Relaxed structures from a DFT study of Pd on Si's site at the 30° Shockley partial in Si (Fd-3m)

They can include metastable forms and reference structures, such as a clean host or a free molecule. Learned potentials proposed many of the starting structures, and made any amorphous part.

The defect in the perfect supercell (PdSi575), relaxed in r2SCAN:
576
Lattice="20.0042 -18.8602 0 20.0042 18.8602 0 0 0 15.3993" pbc="T T T"
Si 22.225 -15.717 -0.001
Si 17.782 -12.578 -0.001
Si 11.115 -10.216 -0.001
Si 17.784 -10.219 -0.001
Si 13.338 -9.431 -0.001
Si 20.007 -9.432 -0.001
Si 13.336 -7.073 0
Si 20.003 -7.075 -0.001
Si 8.892 -6.285 0.001
Si 15.559 -6.288 0
Si 22.225 -6.286 -0.001
Si 8.889 -3.927 0
Si 15.556 -3.931 0
Si 22.22 -3.929 -0.001
Si 28.861 -3.901 0.003
Si 4.443 -3.14 0
Si 11.111 -3.142 0
Si 17.779 -3.147 0
Si 4.445 -0.782 0
Si 11.112 -0.785 0.001
Si 17.78 -0.79 0.002
Si 24.443 -0.782 -0.002
Si 6.667 0.005 0
Si 13.335 0 0.001
Si 20.002 -0.002 0.001
Si 6.671 2.364 0
Si 13.337 2.357 0.003
Si 20.005 2.354 0.003
Si 26.668 2.365 -0.001
Si 15.564 3.13 0.006
Si 22.226 3.144 0.001
Si 8.893 3.151 -0.001
Si 28.89 3.15 -0.001
Si 8.899 5.511 -0.002
Si 15.571 5.483 0.012
Si 22.229 5.501 0.003
Si 28.894 5.506 -0.001
Si 17.79 6.277 0.007
Si 24.451 6.289 0.001
Si 31.118 6.286 -0.001
Si 17.797 8.633 0.011
Si 24.453 8.646 0.002
Si 13.396 9.336 0.042
Si 20.016 9.426 0.006
Si 26.675 9.433 0.001
Si 20.02 11.783 0.01
Si 26.674 11.79 0.002
Si 15.626 12.538 0.027
Si 22.237 12.574 0.004
Si 22.225 14.932 0.001
Si 32.258 -6.313 1.827
Si 18.891 -15.721 1.923
Si 18.895 -13.362 1.923
Si 25.566 -13.355 1.923
Si 14.449 -12.577 1.923
Si 21.118 -12.574 1.923
Si 14.45 -10.219 1.924
Si 21.122 -10.217 1.922
Si 27.794 -10.209 1.921
Si 10.004 -9.429 1.925
Si 16.672 -9.433 1.924
Si 23.345 -9.428 1.922
Si 10.003 -7.072 1.925
Si 16.67 -7.075 1.925
Si 23.341 -7.071 1.922
Si 30.024 -7.066 1.893
Si 12.225 -6.287 1.925
Si 18.893 -6.29 1.925
Si 25.563 -6.28 1.922
Si 32.226 -3.95 1.881
Si 5.555 -3.926 1.925
Si 12.222 -3.929 1.925
Si 18.89 -3.932 1.925
Si 25.548 -3.924 1.924
Si 34.444 -3.157 1.913
Si 7.777 -3.14 1.925
Si 14.444 -3.144 1.925
Si 21.111 -3.144 1.924
Si 27.763 -3.128 1.93
Si 1.106 -0.787 1.923
Si 7.778 -0.782 1.925
Si 14.445 -0.787 1.927
Si 21.112 -0.787 1.926
Si 27.773 -0.774 1.924
Si 34.446 -0.798 1.917
Si 3.33 0.001 1.924
Si 10 0.003 1.925
Si 16.669 -0.006 1.928
Si 23.333 0.002 1.924
Si 29.995 0.009 1.926
Si 36.668 -0.008 1.92
Si 16.673 2.35 1.933
Si 3.334 2.359 1.924
Si 10.002 2.361 1.925
Si 23.336 2.359 1.926
Si 30.002 2.365 1.924
Si 36.672 2.351 1.922
Si 5.557 3.147 1.924
Si 12.224 3.147 1.926
Si 18.894 3.138 1.929
Si 25.558 3.148 1.924
Si 32.228 3.139 1.921
Si 12.228 5.506 1.926
Si 18.899 5.495 1.933
Si 25.561 5.505 1.926
Si 32.23 5.497 1.922
Si 7.784 6.293 1.923
Si 21.119 6.285 1.929
Si 27.784 6.29 1.925
Si 21.123 8.642 1.932
Si 27.786 8.647 1.926
Si 10.013 9.437 1.917
Si 16.691 9.414 1.94
Si 23.343 9.432 1.928
Si 23.344 11.79 1.931
Si 18.922 12.568 1.943
Si 25.564 12.577 1.927
Si 18.882 14.925 1.921
Si 21.107 15.716 1.923
Si 14.466 6.246 1.95
Si 14.485 8.589 1.97
Si 16.714 11.77 1.957
Si 20.003 -16.505 3.849
Si 22.226 -15.717 3.849
Si 15.56 -13.364 3.848
Si 22.23 -13.359 3.849
Si 17.783 -12.577 3.848
Si 24.453 -12.571 3.849
Si 11.116 -10.217 3.849
Si 17.785 -10.219 3.848
Si 24.456 -10.214 3.847
Si 13.339 -9.432 3.849
Si 20.008 -9.433 3.848
Si 26.68 -9.427 3.846
Si 13.336 -7.074 3.849
Si 20.006 -7.076 3.848
Si 26.685 -7.069 3.84
Si 15.558 -6.288 3.849
Si 22.229 -6.288 3.848
Si 28.912 -6.285 3.829
Si 15.555 -3.931 3.85
Si 22.221 -3.93 3.849
Si 28.893 -3.928 3.837
Si 35.557 -3.936 3.844
Si 31.122 -3.161 3.822
Si 4.441 -3.141 3.85
Si 17.777 -3.148 3.85
Si 24.441 -3.141 3.849
Si 4.442 -0.783 3.849
Si 24.445 -0.783 3.848
Si 31.117 -0.798 3.836
Si 37.781 -0.791 3.847
Si 6.665 0.003 3.85
Si 26.665 0.008 3.849
Si 33.338 -0.008 3.843
Si 6.668 2.361 3.85
Si 26.669 2.364 3.849
Si 33.339 2.351 3.845
Si 28.892 3.148 3.849
Si 35.562 3.138 3.847
Si 8.894 5.505 3.849
Si 28.895 5.505 3.849
Si 31.12 6.285 3.848
Si 11.119 8.649 3.848
Si 26.675 9.436 3.85
Si 13.339 11.784 3.82
Si 22.221 14.932 3.85
Si 17.775 15.712 3.848
Si 20 18.858 3.848
Si 8.892 -6.284 3.851
Si 8.889 -3.927 3.85
Si 11.111 -3.142 3.85
Si 11.111 -0.784 3.85
Si 17.779 -0.791 3.852
Si 13.333 0.001 3.851
Si 20 -0.002 3.85
Si 13.335 2.359 3.853
Si 20.004 2.354 3.853
Si 8.891 3.147 3.85
Si 15.564 3.126 3.864
Si 22.225 3.145 3.85
Si 15.571 5.478 3.874
Si 22.229 5.501 3.853
Si 11.117 6.291 3.851
Si 17.789 6.278 3.86
Si 24.45 6.291 3.85
Si 17.795 8.635 3.865
Si 24.453 8.648 3.852
Si 13.345 9.426 3.855
Si 20.014 9.427 3.86
Si 20.021 11.785 3.868
Si 26.674 11.792 3.852
Si 15.562 12.566 3.852
Si 22.238 12.575 3.86
Si 18.892 -15.719 5.774
Si 18.895 -13.361 5.774
Si 25.564 -13.357 5.774
Si 14.449 -12.577 5.773
Si 21.118 -12.574 5.774
Si 14.45 -10.219 5.774
Si 21.12 -10.217 5.773
Si 27.79 -10.212 5.774
Si 10.005 -9.429 5.774
Si 16.673 -9.433 5.774
Si 23.343 -9.43 5.773
Si 10.004 -7.071 5.775
Si 16.669 -7.076 5.773
Si 23.345 -7.072 5.77
Si 30.012 -7.068 5.766
Si 12.226 -6.286 5.775
Si 18.891 -6.291 5.771
Si 25.57 -6.286 5.767
Si 32.237 -6.292 5.779
Si 5.553 -3.926 5.776
Si 12.222 -3.928 5.775
Si 18.887 -3.934 5.773
Si 25.559 -3.928 5.768
Si 32.225 -3.936 5.761
Si 34.448 -3.15 5.771
Si 7.777 -3.14 5.775
Si 14.444 -3.144 5.775
Si 21.107 -3.145 5.771
Si 27.783 -3.143 5.764
Si 1.107 -0.787 5.774
Si 7.777 -0.783 5.775
Si 14.444 -0.786 5.777
Si 21.111 -0.788 5.773
Si 27.781 -0.785 5.768
Si 34.448 -0.792 5.771
Si 3.331 0.001 5.775
Si 10 0.003 5.776
Si 16.67 -0.009 5.78
Si 23.331 0.003 5.771
Si 30.007 -0.008 5.763
Si 36.671 -0.005 5.773
Si 16.674 2.345 5.785
Si 3.333 2.358 5.774
Si 10.001 2.361 5.776
Si 23.336 2.36 5.773
Si 30.007 2.353 5.768
Si 36.673 2.353 5.773
Si 5.556 3.146 5.775
Si 12.224 3.147 5.778
Si 18.894 3.138 5.779
Si 32.229 3.139 5.771
Si 25.556 3.151 5.771
Si 12.226 5.505 5.779
Si 18.899 5.495 5.783
Si 25.561 5.507 5.774
Si 32.231 5.498 5.772
Si 7.782 6.291 5.775
Si 14.449 6.288 5.785
Si 21.12 6.285 5.78
Si 27.783 6.296 5.771
Si 14.449 8.65 5.79
Si 21.124 8.643 5.782
Si 27.786 8.651 5.773
Si 10.009 9.435 5.775
Si 16.673 9.428 5.783
Si 23.344 9.433 5.779
Si 16.664 11.784 5.787
Si 23.345 11.79 5.783
Si 18.889 12.572 5.783
Si 25.566 12.577 5.779
Si 18.887 14.929 5.776
Si 21.11 15.716 5.776
Si 20.003 -16.504 7.699
Si 22.226 -15.717 7.7
Si 15.56 -13.363 7.699
Si 22.23 -13.359 7.7
Si 17.783 -12.576 7.699
Si 24.453 -12.571 7.7
Si 11.117 -10.216 7.699
Si 17.785 -10.219 7.699
Si 24.455 -10.214 7.699
Si 13.339 -9.431 7.699
Si 20.008 -9.433 7.699
Si 26.678 -9.426 7.7
Si 13.337 -7.074 7.699
Si 20.003 -7.076 7.695
Si 26.679 -7.069 7.696
Si 8.895 -6.284 7.7
Si 15.559 -6.289 7.699
Si 22.223 -6.287 7.691
Si 28.905 -6.282 7.696
Si 8.889 -3.926 7.7
Si 15.556 -3.931 7.7
Si 22.218 -3.93 7.693
Si 28.89 -3.925 7.692
Si 35.555 -3.933 7.703
Si 31.116 -3.153 7.692
Si 4.441 -3.141 7.701
Si 11.111 -3.141 7.7
Si 17.779 -3.15 7.7
Si 24.437 -3.139 7.686
Si 4.442 -0.784 7.701
Si 11.111 -0.783 7.701
Si 17.781 -0.794 7.702
Si 24.442 -0.782 7.692
Si 31.115 -0.791 7.693
Si 37.781 -0.789 7.7
Si 6.665 0.003 7.701
Si 13.334 0.002 7.702
Si 20.002 -0.004 7.699
Si 26.662 0.01 7.685
Si 33.337 -0.005 7.696
Si 6.668 2.361 7.701
Si 13.335 2.36 7.703
Si 20.006 2.353 7.702
Si 26.668 2.366 7.692
Si 33.339 2.353 7.697
Si 8.891 3.148 7.702
Si 15.559 3.14 7.704
Si 22.227 3.143 7.7
Si 35.562 3.139 7.698
Si 28.89 3.156 7.684
Si 8.893 5.506 7.702
Si 15.562 5.498 7.706
Si 22.231 5.5 7.702
Si 28.894 5.51 7.692
Si 11.116 6.293 7.704
Si 17.785 6.283 7.705
Si 24.452 6.29 7.7
Si 31.12 6.286 7.697
Si 17.788 8.64 7.705
Si 24.455 8.647 7.702
Si 11.116 8.651 7.706
Si 13.339 9.435 7.721
Si 20.009 9.429 7.705
Si 26.676 9.434 7.7
Si 13.329 11.793 7.749
Si 20.002 11.787 7.706
Si 26.678 11.791 7.702
Si 15.554 12.57 7.719
Si 22.226 12.575 7.704
Si 22.221 14.932 7.702
Si 17.774 15.713 7.702
Si 20 18.858 7.7
Si 18.891 -15.72 9.625
Si 18.895 -13.362 9.624
Si 25.565 -13.355 9.626
Si 14.449 -12.576 9.623
Si 21.118 -12.574 9.625
Si 14.45 -10.218 9.624
Si 21.121 -10.217 9.625
Si 27.792 -10.208 9.626
Si 10.005 -9.43 9.624
Si 16.673 -9.433 9.624
Si 23.344 -9.428 9.624
Si 30.014 -9.418 9.633
Si 10.005 -7.072 9.625
Si 16.671 -7.075 9.624
Si 23.33 -7.071 9.616
Si 30.008 -7.06 9.634
Si 12.226 -6.287 9.624
Si 18.893 -6.29 9.623
Si 25.548 -6.278 9.608
Si 5.555 -3.926 9.625
Si 12.223 -3.929 9.625
Si 18.89 -3.934 9.624
Si 25.541 -3.922 9.61
Si 32.216 -3.931 9.632
Si 34.441 -3.151 9.629
Si 7.778 -3.14 9.625
Si 14.445 -3.144 9.625
Si 21.111 -3.145 9.621
Si 27.753 -3.121 9.596
Si 1.106 -0.787 9.626
Si 7.778 -0.782 9.626
Si 14.446 -0.787 9.625
Si 21.113 -0.788 9.623
Si 27.769 -0.767 9.609
Si 34.445 -0.793 9.624
Si 3.33 0.001 9.626
Si 10.001 0.004 9.626
Si 16.67 -0.006 9.624
Si 23.334 0.002 9.62
Si 29.986 0.03 9.594
Si 36.668 -0.006 9.625
Si 3.333 2.359 9.625
Si 10.002 2.363 9.627
Si 16.673 2.35 9.625
Si 23.337 2.359 9.623
Si 29.997 2.38 9.608
Si 36.672 2.353 9.624
Si 5.557 3.147 9.626
Si 12.225 3.149 9.629
Si 18.894 3.139 9.626
Si 25.559 3.148 9.62
Si 32.227 3.141 9.621
Si 12.226 5.508 9.631
Si 18.899 5.496 9.627
Si 25.562 5.504 9.623
Si 32.231 5.499 9.623
Si 7.784 6.294 9.627
Si 14.453 6.281 9.633
Si 21.12 6.285 9.626
Si 27.785 6.29 9.621
Si 14.46 8.639 9.635
Si 21.122 8.642 9.627
Si 27.787 8.647 9.624
Si 16.68 9.423 9.633
Si 23.343 9.432 9.626
Si 16.67 11.777 9.638
Si 23.343 11.79 9.625
Si 18.893 12.571 9.635
Si 25.564 12.577 9.625
Si 18.882 14.928 9.63
Si 21.107 15.716 9.628
Si 32.234 -6.29 9.733
Si 15.559 -13.363 11.549
Si 17.782 -12.577 11.549
Si 11.116 -10.216 11.549
Si 17.784 -10.219 11.549
Si 13.338 -9.431 11.549
Si 20.007 -9.432 11.549
Si 13.337 -7.073 11.549
Si 20.004 -7.075 11.548
Si 26.646 -7.06 11.536
Si 8.893 -6.285 11.549
Si 15.56 -6.288 11.549
Si 22.225 -6.286 11.545
Si 28.854 -6.245 11.522
Si 8.889 -3.927 11.55
Si 15.557 -3.931 11.549
Si 22.22 -3.929 11.546
Si 28.849 -3.892 11.519
Si 11.112 -3.142 11.55
Si 17.779 -3.147 11.549
Si 24.439 -3.138 11.542
Si 31.051 -3.069 11.493
Si 17.781 -0.79 11.549
Si 24.443 -0.782 11.545
Si 31.088 -0.729 11.52
Si 20.003 -0.003 11.549
Si 26.663 0.009 11.541
Si 33.328 -0.007 11.546
Si 26.668 2.365 11.545
Si 33.338 2.353 11.548
Si 22.227 3.143 11.549
Si 35.56 3.139 11.548
Si 28.89 3.151 11.543
Si 28.894 5.506 11.547
Si 24.451 6.289 11.549
Si 31.119 6.287 11.547
Si 26.675 9.433 11.549
Si 26.675 11.79 11.55
Si 22.236 12.575 11.55
Si 20.001 -16.507 11.55
Si 22.226 -15.716 11.55
Si 22.231 -13.359 11.55
Si 24.455 -12.568 11.55
Si 24.46 -10.21 11.551
Si 26.684 -9.415 11.551
Si 35.541 -3.949 11.558
Si 4.443 -3.14 11.55
Si 4.444 -0.782 11.55
Si 11.112 -0.785 11.55
Si 37.775 -0.796 11.552
Si 6.667 0.005 11.551
Si 13.335 0 11.55
Si 6.67 2.364 11.551
Si 13.336 2.357 11.551
Si 20.005 2.354 11.55
Si 15.563 3.131 11.55
Si 8.892 3.152 11.553
Si 8.898 5.512 11.553
Si 15.57 5.485 11.55
Si 22.23 5.5 11.551
Si 11.119 6.301 11.558
Si 17.79 6.278 11.553
Si 17.795 8.634 11.554
Si 24.453 8.646 11.55
Si 11.128 8.663 11.56
Si 13.362 9.41 11.58
Si 20.015 9.426 11.552
Si 20.018 11.784 11.551
Si 15.57 12.555 11.584
Si 22.225 14.932 11.551
Si 17.763 15.706 11.557
Si 19.996 18.856 11.552
Si 13.359 11.752 11.692
Si 30.022 -6.914 13.428
Si 32.047 -3.912 13.403
Si 18.882 -15.731 13.474
Si 18.889 -13.369 13.474
Si 25.58 -13.336 13.474
Si 14.448 -12.576 13.473
Si 21.114 -12.579 13.474
Si 14.449 -10.218 13.474
Si 21.117 -10.22 13.473
Si 27.832 -10.159 13.473
Si 10.004 -9.43 13.474
Si 16.672 -9.432 13.474
Si 23.341 -9.429 13.473
Si 30.072 -9.318 13.473
Si 10.003 -7.072 13.475
Si 16.67 -7.075 13.474
Si 23.332 -7.071 13.472
Si 12.226 -6.287 13.474
Si 18.893 -6.289 13.473
Si 25.552 -6.278 13.469
Si 5.555 -3.927 13.475
Si 12.223 -3.929 13.475
Si 18.889 -3.932 13.474
Si 25.546 -3.921 13.469
Si 34.357 -3.231 13.466
Si 7.778 -3.141 13.475
Si 14.446 -3.144 13.475
Si 21.11 -3.144 13.472
Si 27.762 -3.127 13.465
Si 1.111 -0.784 13.474
Si 7.778 -0.783 13.475
Si 14.446 -0.787 13.475
Si 21.112 -0.787 13.474
Si 27.77 -0.772 13.469
Si 34.411 -0.841 13.47
Si 3.335 0.007 13.475
Si 10.001 0.002 13.475
Si 16.67 -0.006 13.475
Si 23.334 0.002 13.472
Si 29.991 0.015 13.467
Si 36.644 -0.033 13.473
Si 16.673 2.35 13.477
Si 36.659 2.335 13.473
Si 3.34 2.367 13.474
Si 10.003 2.36 13.475
Si 23.336 2.359 13.474
Si 29.998 2.369 13.471
Si 12.226 3.144 13.477
Si 18.895 3.138 13.476
Si 25.558 3.148 13.472
Si 32.226 3.142 13.471
Si 5.566 3.16 13.475
Si 12.231 5.502 13.477
Si 18.899 5.494 13.479
Si 25.561 5.505 13.474
Si 32.229 5.5 13.473
Si 7.804 6.326 13.475
Si 14.465 6.255 13.48
Si 21.12 6.285 13.477
Si 27.784 6.291 13.473
Si 14.48 8.601 13.488
Si 21.123 8.642 13.478
Si 27.785 8.647 13.474
Si 16.692 9.413 13.483
Si 23.344 9.431 13.476
Si 16.711 11.77 13.487
Si 23.344 11.788 13.476
Si 18.921 12.568 13.479
Si 25.564 12.576 13.475
Si 18.89 14.925 13.475
Si 21.112 15.718 13.475
Pd 32.269 -6.236 13.598
Si 20.001 -16.508 15.397
Si 15.559 -13.364 15.397
Si 22.231 -13.359 15.397
Si 24.455 -12.568 15.398
Si 24.46 -10.21 15.395
Si 26.686 -9.416 15.394
Si 26.67 -7.061 15.39
Si 28.892 -6.252 15.387
Si 35.533 -3.964 15.385
Si 24.439 -3.139 15.397
Si 31.078 -3.121 15.389
Si 31.099 -0.765 15.395
Si 37.774 -0.8 15.394
Si 26.663 0.009 15.397
Si 33.33 -0.011 15.393
Si 33.337 2.35 15.394
Si 35.559 3.137 15.397
Si 11.12 6.303 15.396
Si 11.136 8.666 15.393
Si 13.476 11.644 15.355
Si 17.756 15.7 15.391
Si 19.995 18.854 15.396
